Calculated properties

scalar-relativistic Hartree-Fock gives an isolated pair of neutral Kr atoms (lowest electronic state found, relative to the separate atoms) (remark: the same calculation in r2SCAN missed its lab check on noble gases' repulsion below 80 eV) an interaction energy at a separation of 0.3 Å of 8308.0 eV, an interaction energy at a separation of 0.35 Å of 5637.0 eV, an interaction energy at a separation of 0.4 Å of 3908.5 eV, an interaction energy at a separation of 0.45 Å of 2804.5 eV, an interaction energy at a separation of 0.5 Å of 2089.2 eV and an interaction energy at a separation of 0.6 Å of 1153.1 eV.

scalar-relativistic MP2 predicts that the Al + As system (two neutral atoms in free space) (lowest-energy electronic solution found, vs. two non-interacting atoms) (remark: not checked against measurements) has an interaction energy at a separation of 1.8 Å of 0.249 eV, an interaction energy at a separation of 2 Å of -1.175 eV and an interaction energy at a separation of 2.2 Å of -1.749 eV.

scalar-relativistic r2SCAN gives an isolated pair of neutral Ar and Kr atoms (lowest electronic state found, relative to the separate atoms) (remark: this method missed its lab check on noble gases' repulsion below 80 eV) an interaction energy at a separation of 0.2 Å of 11820.1 eV, an interaction energy at a separation of 0.25 Å of 7230.7 eV, an interaction energy at a separation of 0.3 Å of 4713.6 eV, an interaction energy at a separation of 0.35 Å of 3255.6 eV, an interaction energy at a separation of 0.4 Å of 2352.8 eV and an interaction energy at a separation of 0.45 Å of 1714.8 eV.

scalar-relativistic CCSD(T) predicts that the N + Ca system (two neutral atoms in free space) (lowest-energy electronic solution found, vs. two non-interacting atoms) (remark: not checked against measurements; the basis may hold a barely bound electron too tightly) has an interaction energy at a separation of 0.5 Å of 384.5 eV.

scalar-relativistic PBE0 predicts that an isolated N⁰–N⁰ atom pair (lowest-energy electronic solution found, vs. two non-interacting atoms) (remark: not checked against measurements) has an interaction energy at a separation of 0.6 Å of 63.17 eV, an interaction energy at a separation of 0.7 Å of 23.91 eV, an interaction energy at a separation of 0.8 Å of 4.096 eV, an interaction energy at a separation of 0.9 Å of -5.259 eV and an interaction energy at a separation of 1 Å of -8.999 eV.

scalar-relativistic Hartree-Fock gives the Ba + La system (two neutral atoms in free space) (lowest-energy electronic solution found, vs. two non-interacting atoms) (remark: not checked against measurements) an interaction energy at a separation of 0.35 Å of 11049.0 eV, an interaction energy at a separation of 0.4 Å of 7616.1 eV, an interaction energy at a separation of 0.45 Å of 5436.4 eV, an interaction energy at a separation of 0.5 Å of 3858.9 eV, an interaction energy at a separation of 0.6 Å of 2121.8 eV and an interaction energy at a separation of 0.7 Å of 1298.0 eV.

scalar-relativistic PBE0 gives the Sn + Sb system (two neutral atoms in free space) (lowest-energy electronic solution found, vs. two non-interacting atoms) (remark: not checked against measurements) an interaction energy at a separation of 0.8 Å of 727.3 eV, an interaction energy at a separation of 0.9 Å of 465.0 eV, an interaction energy at a separation of 1 Å of 294.8 eV, an interaction energy at a separation of 1.1 Å of 187.3 eV, an interaction energy at a separation of 1.2 Å of 120.1 eV and an interaction energy at a separation of 1.3 Å of 77.91 eV.

scalar-relativistic PBE0 predicts that the Ti + Pb system (two neutral atoms in free space) (lowest-energy electronic solution found, vs. two non-interacting atoms) (remark: not checked against measurements) has an interaction energy at a separation of 0.3 Å of 10098.4 eV, an interaction energy at a separation of 0.35 Å of 6761.3 eV, an interaction energy at a separation of 0.4 Å of 4634.8 eV, an interaction energy at a separation of 0.45 Å of 3278.5 eV, an interaction energy at a separation of 0.5 Å of 2389.9 eV and an interaction energy at a separation of 0.6 Å of 1336.1 eV.

scalar-relativistic MP2 predicts that the Li + Sr system (two neutral atoms in free space) (lowest-energy electronic solution found, vs. two non-interacting atoms) (remark: not checked against measurements) has an interaction energy at a separation of 0.35 Å of 734.7 eV, an interaction energy at a separation of 0.4 Å of 538.6 eV, an interaction energy at a separation of 0.45 Å of 398.7 eV, an interaction energy at a separation of 0.5 Å of 299.2 eV, an interaction energy at a separation of 0.6 Å of 177.8 eV and an interaction energy at a separation of 0.7 Å of 113.5 eV.

scalar-relativistic ωB97M-V predicts that an isolated pair of neutral Cl and Kr atoms (lowest electronic state found, relative to the separate atoms) (remark: not checked against measurements) has an interaction energy at a separation of 0.2 Å of 11274.0 eV, an interaction energy at a separation of 0.25 Å of 6908.0 eV, an interaction energy at a separation of 0.3 Å of 4496.3 eV, an interaction energy at a separation of 0.35 Å of 3096.3 eV, an interaction energy at a separation of 0.4 Å of 2234.7 eV and an interaction energy at a separation of 0.45 Å of 1644.6 eV.

scalar-relativistic ωB97M-V gives the Ge + Tc system (two neutral atoms in free space) (lowest-energy electronic solution found, vs. two non-interacting atoms) (remark: not checked against measurements) an interaction energy at a separation of 0.7 Å of 627.2 eV, an interaction energy at a separation of 0.8 Å of 377.9 eV, an interaction energy at a separation of 0.9 Å of 236.9 eV, an interaction energy at a separation of 1 Å of 150.7 eV, an interaction energy at a separation of 1.1 Å of 96.23 eV and an interaction energy at a separation of 1.2 Å of 61.48 eV.

scalar-relativistic Hartree-Fock predicts that the Co + W system (two neutral atoms in free space) (lowest-energy electronic solution found, vs. two non-interacting atoms) (remark: not checked against measurements) has an interaction energy at a separation of 0.7 Å of 704.2 eV, an interaction energy at a separation of 0.8 Å of 391.8 eV and an interaction energy at a separation of 0.9 Å of 226.7 eV.

scalar-relativistic r2SCAN gives the Tc + Ta system (two neutral atoms in free space) (lowest-energy electronic solution found, vs. two non-interacting atoms) (remark: not checked against measurements) an interaction energy at a separation of 0.8 Å of 611.2 eV, an interaction energy at a separation of 0.9 Å of 357.2 eV and an interaction energy at a separation of 1 Å of 209.8 eV.

scalar-relativistic LDA predicts that the P + Ti system (two neutral atoms in free space) (lowest-energy electronic solution found, vs. two non-interacting atoms) (remark: not checked against measurements) has an interaction energy at a separation of 1 Å of 66.11 eV, an interaction energy at a separation of 1.1 Å of 40.15 eV, an interaction energy at a separation of 1.2 Å of 24.45 eV, an interaction energy at a separation of 1.3 Å of 14.76 eV, an interaction energy at a separation of 1.4 Å of 8.048 eV and an interaction energy at a separation of 1.5 Å of 3.228 eV.

scalar-relativistic r2SCAN predicts that the La + Ta system (two neutral atoms in free space) (lowest-energy electronic solution found, vs. two non-interacting atoms) (remark: not checked against measurements; r2SCAN's free La atom has a configuration that isn't the lowest in CCSD(T); lacks spin-orbit coupling, which matters here) has an interaction energy at a separation of 1.1 Å of 191.3 eV, an interaction energy at a separation of 1.2 Å of 122.8 eV, an interaction energy at a separation of 1.3 Å of 78.46 eV, an interaction energy at a separation of 1.4 Å of 49.83 eV, an interaction energy at a separation of 1.5 Å of 30.64 eV and an interaction energy at a separation of 1.6 Å of 17.91 eV.

scalar-relativistic MP2 gives the Mg + Ga system (two neutral atoms in free space) (lowest-energy electronic solution found, vs. two non-interacting atoms) (remark: not checked against measurements) an interaction energy at a separation of 0.5 Å of 742.1 eV, an interaction energy at a separation of 0.6 Å of 435.3 eV, an interaction energy at a separation of 0.7 Å of 264.4 eV, an interaction energy at a separation of 0.8 Å of 157.2 eV, an interaction energy at a separation of 0.9 Å of 95.41 eV and an interaction energy at a separation of 1 Å of 60.17 eV.

scalar-relativistic LDA predicts that an isolated Sb⁰–Sb⁰ atom pair (lowest-energy electronic solution found, vs. two non-interacting atoms) (remark: not checked against measurements) has an interaction energy at a separation of 1.4 Å of 51.32 eV, an interaction energy at a separation of 1.5 Å of 33.14 eV, an interaction energy at a separation of 1.6 Å of 20.77 eV, an interaction energy at a separation of 1.8 Å of 6.366 eV, an interaction energy at a separation of 2 Å of -0.406 eV and an interaction energy at a separation of 2.2 Å of -3.293 eV.

scalar-relativistic PBE0 gives an isolated pair of neutral H and K atoms (lowest electronic state found, relative to the separate atoms) (remark: not checked against measurements) an interaction energy at a separation of 1.2 Å of 3.860 eV, an interaction energy at a separation of 1.3 Å of 2.345 eV, an interaction energy at a separation of 1.4 Å of 1.181 eV, an interaction energy at a separation of 1.5 Å of 0.294 eV, an interaction energy at a separation of 1.6 Å of -0.373 eV and an interaction energy at a separation of 1.8 Å of -1.211 eV.

scalar-relativistic MP2 predicts that the H + He system (two neutral atoms in free space) (lowest-energy electronic solution found, vs. two non-interacting atoms) (remark: not checked against measurements) has an interaction energy at a separation of 0.05 Å of 468.7 eV, an interaction energy at a separation of 0.07 Å of 306.8 eV, an interaction energy at a separation of 0.1 Å of 188.0 eV, an interaction energy at a separation of 0.125 Å of 134.5 eV, an interaction energy at a separation of 0.15 Å of 100.2 eV and an interaction energy at a separation of 0.2 Å of 60.34 eV.

scalar-relativistic LDA predicts that an isolated pair of neutral Ir and Pt atoms (lowest electronic state found, relative to the separate atoms) (remark: not checked against measurements) has an interaction energy at a separation of 0.45 Å of 7849.0 eV, an interaction energy at a separation of 0.5 Å of 5463.7 eV, an interaction energy at a separation of 0.6 Å of 2793.7 eV, an interaction energy at a separation of 0.7 Å of 1541.7 eV, an interaction energy at a separation of 0.8 Å of 885.3 eV and an interaction energy at a separation of 0.9 Å of 521.7 eV.

scalar-relativistic Hartree-Fock predicts that an isolated pair of neutral Zn and Au atoms (lowest electronic state found, relative to the separate atoms) (remark: not checked against measurements) has an interaction energy at a separation of 1.4 Å of 32.17 eV, an interaction energy at a separation of 1.5 Å of 20.43 eV, an interaction energy at a separation of 1.6 Å of 12.85 eV, an interaction energy at a separation of 1.8 Å of 4.754 eV, an interaction energy at a separation of 2 Å of 1.405 eV and an interaction energy at a separation of 2.2 Å of 0.103 eV.

scalar-relativistic MP2 gives the Te + Hg system (two neutral atoms in free space) (lowest-energy electronic solution found, vs. two non-interacting atoms) (remark: not checked against measurements) an interaction energy at a separation of 2.6 Å of -0.166 eV.

scalar-relativistic r2SCAN gives the S + Hg system (two neutral atoms in free space) (lowest-energy electronic solution found, vs. two non-interacting atoms) (remark: not checked against measurements) an interaction energy at a separation of 0.7 Å of 613.1 eV, an interaction energy at a separation of 0.8 Å of 370.3 eV, an interaction energy at a separation of 0.9 Å of 225.7 eV, an interaction energy at a separation of 1 Å of 140.3 eV, an interaction energy at a separation of 1.1 Å of 88.94 eV and an interaction energy at a separation of 1.2 Å of 57.07 eV.

scalar-relativistic ωB97M-V gives the Br + Pb system (two neutral atoms in free space) (lowest-energy electronic solution found, vs. two non-interacting atoms) (remark: not checked against measurements; lacks spin-orbit coupling, which matters here) an interaction energy at a separation of 1.8 Å of 6.827 eV, an interaction energy at a separation of 2 Å of 0.725 eV, an interaction energy at a separation of 2.2 Å of -2.022 eV and an interaction energy at a separation of 2.4 Å of -3.096 eV.